With SevenNet-l3i5 (machine-learned potential), we obtain for ZnNi₄Mn₂Si in R3̄m a ΔHf of -0.31 eV atom⁻¹.

With PET-OMat-S (machine-learned potential), we obtain for Mn2FePdNi12 in Pmmm a frequency of the lowest Γ-point optical mode (negative values denote imaginary frequencies) of 133.1 1/cm.